Simulation summary

We ran an optimally tuned hybrid (PBE-based, from HSE06's permittivity, with a spin-orbit correction) on CdZn2O3 (Imm2) (permittivity: HSE06) and found that its computed smallest vertical gap minus fundamental gap at the optimally tuned hybrid level is 0.00 eV.
We ran r2SCAN meta-GGA on the (103) surface plane of Pb₂TeF₂ (I4/mmm) and found that its ionisation energy is 4.5 eV.
When WReB4 (P-6m2) is calculated with r2SCAN meta-GGA, the calculated density is 12.32 g/cc, the formation energy with respect to competing phases is 18 meV per atom, the E_coh is 7.07 eV atom⁻¹ and the density of states at the Fermi level is 0.25 per eV per atom.
When MgHfN2 (R-3m) (temperature: 300, carriers: holes, doping: 19) is calculated with r2SCAN meta-GGA, the hole drift mobility along the second-best axis at T = 300 K from AMSET is 121 cm2/V·s, the relative contribution of polar optical phonons to hole scattering in the pure crystal at 300 K is 92 %, the intrinsic hole–polar-phonon scattering rate at 300 K is 20.3 per ps, the hole drift mobility μ computed using AMSET at a carrier density of 10¹⁹ cm⁻³ and 300 K is 90 cm2/V·s, the p-type conductivity at p = 10¹⁹ cm⁻³ and 300 K (AMSET) is 144 S/cm and the valence-band deformation potential is 3.4 eV.